{"compound": "Ti(NH₃)Cl* → TiCl* + NH₃* on N/Ti-terminated TiN(100)", "method": "harmonic transition-state theory on RPBE//rev-vdW-DF2", "decadic logarithm of the forward rate coefficient in s⁻¹ at 200 °C": 6.0, "decadic logarithm of the forward rate coefficient in s⁻¹ at 300 °C": 7.2, "decadic logarithm of the forward rate coefficient in s⁻¹ at 400 °C": 8.0, "lg(k_rev/s⁻¹) at 300 °C, site-normalised, unit coverages": 10.7}
{"compound": "reaction Ni(acac)2* → Ni(CH3C(O)CC(CH3)O)(acac)* + H* on Al/Ni-terminated NiAl(110) precovered with 2.4 CH3 per nm²", "system": "1.64 nm² cell, acac: acetylacetonate", "method": "harmonic transition-state theory on RPBE//rev-vdW-DF2", "remark": "may be too fast, as any rise to the separated fragments isn't counted; the reactant is unbound in this method, so this means little", "decadic logarithm of the forward rate coefficient in s⁻¹ at 200 °C": -11.9, "decadic logarithm of the forward rate coefficient in s⁻¹ at 300 °C": -7.8, "decadic logarithm of the forward rate coefficient in s⁻¹ at 400 °C": -4.9}
{"compound": "the reaction H2O* → OH* + H* on Co/Si-terminated CoSi(100)", "method": "harmonic transition-state theory on rev-vdW-DF2", "remark": "this method missed its lab check on barriers", "decadic logarithm of the forward rate coefficient in s⁻¹ at 200 °C": 4.9, "decadic logarithm of the forward rate coefficient in s⁻¹ at 300 °C": 6.2, "decadic logarithm of the forward rate coefficient in s⁻¹ at 400 °C": 7.1, "lg(k_rev/s⁻¹) at 300 °C, site-normalised, unit coverages": 2.6, "log10 of the reaction probability per gas-surface collision at 300 °C": -3.9}
{"compound": "cyclo[C(C(CH₂)(CH₃))CHCHC(CH₃)CHCH]* → cyclo[C(C(CH)(CH₃))CHCHC(CH₃)CHCH]* + H* on Ru(101̄1)", "method": "harmonic transition-state theory on optB88-vdW//rev-vdW-DF2", "remark": "the same calculation in rev-vdW-DF2 missed its lab check on barriers", "decadic logarithm of the forward rate coefficient in s⁻¹ at 200 °C": 9.4, "decadic logarithm of the forward rate coefficient in s⁻¹ at 300 °C": 10.1, "decadic logarithm of the forward rate coefficient in s⁻¹ at 400 °C": 10.6, "lg(k_rev/s⁻¹) at 300 °C, site-normalised, unit coverages": 7.5, "log10 of the reaction probability per gas-surface collision at 300 °C": 0.0}
{"compound": "reaction Al(N(CH3)2)(CH3)2* → Al(N(CH3)2)(CH3)* + CH3* on Mo(111)", "method": "harmonic transition-state theory on optB88-vdW//rev-vdW-DF2", "remark": "the same calculation in rev-vdW-DF2 missed its lab check on barriers; the saddle has no imaginary mode on a rigid slab", "decadic logarithm of the forward rate coefficient in s⁻¹ at 200 °C": 7.4, "decadic logarithm of the forward rate coefficient in s⁻¹ at 300 °C": 8.3, "decadic logarithm of the forward rate coefficient in s⁻¹ at 400 °C": 8.9, "lg(k_rev/s⁻¹) at 300 °C, site-normalised, unit coverages": 8.5, "log10 of the reaction probability per gas-surface collision at 300 °C": 0.0}
{"compound": "elementary step SiH₄(ads) + I(ads) → SiH₃(ads) + HI(ads) on the Si-terminated (101̄2) surface of TaSi₂", "method": "harmonic transition-state theory on optB88-vdW//rev-vdW-DF2", "remark": "the same calculation in rev-vdW-DF2 missed its lab check on barriers; the surface itself rearranges; the barrier may be far too high, as the path may not begin at the reactant's lowest pose", "common logarithm of the rate constant of the forward reaction in s⁻¹ per site, at 200 °C and unit coverages": -1.6, "common logarithm of the rate constant of the forward reaction in s⁻¹ per site, at 300 °C and unit coverages": 1.1, "common logarithm of the rate constant of the forward reaction in s⁻¹ per site, at 400 °C and unit coverages": 3.1}
{"compound": "elementary step *Rh(CH₃C(O)CHC(CH₂)O)(acac) → *Rh(acac) + *CH₃C(O)CHC(CH₂)O over Rh(111)", "system": "acac: acetylacetonate", "method": "harmonic transition-state theory on rev-vdW-DF2", "remark": "this method missed its lab check on barriers; DFT didn't follow the whole path", "decadic logarithm of the forward rate coefficient in s⁻¹ at 200 °C": 0.3, "decadic logarithm of the forward rate coefficient in s⁻¹ at 300 °C": 2.7, "decadic logarithm of the forward rate coefficient in s⁻¹ at 400 °C": 4.3, "lg(k_rev/s⁻¹) at 300 °C, site-normalised, unit coverages": 8.4}
{"compound": "the reaction CH2N* → HCN* + H* on Si-terminated PtSi(011) (axes b < a < c)", "method": "harmonic transition-state theory on optB88-vdW//rev-vdW-DF2", "remark": "the same calculation in rev-vdW-DF2 missed its lab check on barriers", "decadic logarithm of the forward rate coefficient in s⁻¹ at 200 °C": 2.3, "decadic logarithm of the forward rate coefficient in s⁻¹ at 300 °C": 4.2, "decadic logarithm of the forward rate coefficient in s⁻¹ at 400 °C": 5.5, "lg(k_rev/s⁻¹) at 300 °C, site-normalised, unit coverages": 5.8}
{"compound": "dissociation of adsorbed CH₂NCCH into adsorbed CH₂NCC and H on the Ni/Si-terminated NiSi(111) surface", "method": "harmonic transition-state theory on optB88-vdW//rev-vdW-DF2", "remark": "the same calculation in rev-vdW-DF2 missed its lab check on barriers; the surface itself rearranges; the barrier may be too low, as DFT didn't follow the whole path", "decadic logarithm of the forward rate coefficient in s⁻¹ at 200 °C": -3.5, "decadic logarithm of the forward rate coefficient in s⁻¹ at 300 °C": -0.5, "decadic logarithm of the forward rate coefficient in s⁻¹ at 400 °C": 1.5, "lg(k_rev/s⁻¹) at 300 °C, site-normalised, unit coverages": 2.3, "log10 of the reaction probability per gas-surface collision at 300 °C": 0.0}
{"compound": "C₂H₅* → C₂H₄* + H* on C49 TiSi₂(021) (Si-terminated, a < c < b setting)", "method": "harmonic transition-state theory on RPBE//rev-vdW-DF2", "decadic logarithm of the forward rate coefficient in s⁻¹ at 200 °C": -4.7, "decadic logarithm of the forward rate coefficient in s⁻¹ at 300 °C": -1.7, "decadic logarithm of the forward rate coefficient in s⁻¹ at 400 °C": 0.4, "lg(k_rev/s⁻¹) at 300 °C, site-normalised, unit coverages": 2.1}
{"compound": "CH₃C* dissociation into CH₃* and C* on the Al-terminated RuAl(100) surface", "method": "harmonic transition-state theory on r²SCAN+rVV10//rev-vdW-DF2", "remark": "the same calculation in rev-vdW-DF2 missed its lab check on barriers", "decadic logarithm of the forward rate coefficient in s⁻¹ at 200 °C": 0.2, "decadic logarithm of the forward rate coefficient in s⁻¹ at 300 °C": 2.6, "decadic logarithm of the forward rate coefficient in s⁻¹ at 400 °C": 4.3, "lg(k_rev/s⁻¹) at 300 °C, site-normalised, unit coverages": 1.3}
{"compound": "MoSi₂(101̄1) surface reaction CH₃CH₂CH₂CH₂* → CH₃CH₂CH₂CH* + H* (hexagonal crystal structure, Si-terminated slab)", "method": "harmonic transition-state theory on rev-vdW-DF2", "remark": "this method missed its lab check on barriers", "decadic logarithm of the forward rate coefficient in s⁻¹ at 200 °C": 5.7, "decadic logarithm of the forward rate coefficient in s⁻¹ at 300 °C": 6.9, "decadic logarithm of the forward rate coefficient in s⁻¹ at 400 °C": 7.8, "lg(k_rev/s⁻¹) at 300 °C, site-normalised, unit coverages": 5.7}
{"compound": "elementary step Ta(CH₃O)₂(ads) + H(ads) → Ta(CH₃O)(ads) + CH₃OH(ads) on the Al-terminated (110) surface of Al₃Ta", "method": "harmonic transition-state theory on r²SCAN+rVV10//rev-vdW-DF2", "remark": "the same calculation in rev-vdW-DF2 missed its lab check on barriers; the saddle is only one stage's, and another may be higher; DFT didn't follow the whole path", "common logarithm of the rate constant of the forward reaction in s⁻¹ per site, at 200 °C and unit coverages": -4.5, "common logarithm of the rate constant of the forward reaction in s⁻¹ per site, at 300 °C and unit coverages": -1.3, "common logarithm of the rate constant of the forward reaction in s⁻¹ per site, at 400 °C and unit coverages": 1.0, "lg(k_rev/s⁻¹) at 300 °C, site-normalised, unit coverages": 8.1}
{"compound": "Ir(acac)3 → Ir(CH₃C(O)CC(CH₃)O)(acac)2 + H (reactant and products adsorbed on Ir(211))", "system": "acac: acetylacetonate", "method": "harmonic transition-state theory on RPBE//rev-vdW-DF2", "decadic logarithm of the forward rate coefficient in s⁻¹ at 200 °C": -4.7, "decadic logarithm of the forward rate coefficient in s⁻¹ at 300 °C": -1.8, "decadic logarithm of the forward rate coefficient in s⁻¹ at 400 °C": 0.3, "lg(k_rev/s⁻¹) at 300 °C, site-normalised, unit coverages": -6.4, "log10 of the reaction probability per gas-surface collision at 300 °C": -20.4}
{"compound": "the reaction Ru(cyclo[CCHCHCHCH])(Cp)* → Ru(Cp)* + cyclo[CCHCHCHCH]* on Ru/Si-terminated CsCl-type RuSi(110)", "method": "harmonic transition-state theory on RPBE//rev-vdW-DF2", "remark": "the saddle has no imaginary mode on a rigid slab; the barrier may be too low, as DFT didn't follow the whole path", "decadic logarithm of the forward rate coefficient in s⁻¹ at 200 °C": 2.9, "decadic logarithm of the forward rate coefficient in s⁻¹ at 300 °C": 4.7, "decadic logarithm of the forward rate coefficient in s⁻¹ at 400 °C": 5.9, "lg(k_rev/s⁻¹) at 300 °C, site-normalised, unit coverages": 6.4}
{"compound": "H-transfer step from adsorbed N(CH₃)₃ to the Pt(111) surface, N(CH₃)₃* → CH₃N(CH₂)CH₃* + H*", "method": "harmonic transition-state theory on rev-vdW-DF2", "remark": "this method missed its lab check on barriers", "decadic logarithm of the forward rate coefficient in s⁻¹ at 200 °C": 8.5, "decadic logarithm of the forward rate coefficient in s⁻¹ at 300 °C": 9.7, "decadic logarithm of the forward rate coefficient in s⁻¹ at 400 °C": 10.5, "lg(k_rev/s⁻¹) at 300 °C, site-normalised, unit coverages": 7.5, "log10 of the reaction probability per gas-surface collision at 300 °C": 0.0}